We ran r²SCAN+rVV10 on Na3YCl6 (space group R-3) and found that its static dielectric constant is 5.4.